First-principles data

optB88-vdW//rev-vdW-DF2 predicts that the reaction CCHCHCHC* → CHCHCHC* + C* on Ru/Si-terminated CsCl-type RuSi(110) precovered with 14.4 Si per nm² (surface cell area 0.97 nm²) (remark: the same calculation in rev-vdW-DF2 missed its lab check on clean surfaces' barriers; the barrier may be too high, as the path starts above the reactants' lowest state; the surface itself rearranges; the layer rearranges into a higher form than its reference, and a lower one may exist) has a ΔETS relative to the clean surface (gas-phase reference for both) of -1.16 eV.
r²SCAN+rVV10//rev-vdW-DF2 gives the dissociation of adsorbed CH3CH(CH3)OH into adsorbed CH3CH(CH3)O and H on the Ru(0001) surface precovered with 1.9 MeCp ligands per nm² (surface cell area 1.59 nm²) (remark: the same calculation in rev-vdW-DF2 missed its lab check on clean surfaces' barriers; the clean surface's cell may differ in width) a ΔETS relative to the clean surface (gas-phase reference for both) of 0.03 eV.
rev-vdW-DF2 predicts that the reaction CH3OH* → CH2OH* + H* on Rh(211) precovered with 1.7 (Cp) per nm² (1.78 nm² cell) (remark: this method missed its lab check on clean surfaces' barriers; the search may have missed a lower arrangement of the layer; the clean surface's cell may differ in width) has a ΔETS relative to the clean surface (gas-phase reference for both) of 0.17 eV.
rev-vdW-DF2 predicts that the reaction Ir(EtCp)(chd)* → Ir(EtCp)* + chd* on Ir(111) precovered with 3.7 NH per nm² (1.61 nm² cell, chd: 1,3-cyclohexadiene) (remark: this method missed its lab check on clean surfaces' barriers; the layer has a lower arrangement that the search missed; the search may have missed a lower arrangement of the layer; the clean surface's value is doubtful; DFT didn't follow the whole path; it binds differently on the clean surface) has a ΔETS relative to the clean surface (gas-phase reference for both) of 1.31 eV.
r²SCAN+rVV10//rev-vdW-DF2 gives the reaction MoO2(acac)2* → MoO2(CH3C(O)CC(CH3)O)(acac)* + H* on Mo(110) precovered with 1.1 acac per nm² (1.75 nm² cell, acac: acetylacetonate) (remark: the same calculation in rev-vdW-DF2 missed its lab check on clean surfaces' barriers; the barrier may be far too high, as the path may not begin at the reactant's lowest pose; the search may have missed a lower arrangement of the layer; the clean surface's value is doubtful) a ΔETS relative to the clean surface (gas-phase reference for both) of 0.05 eV.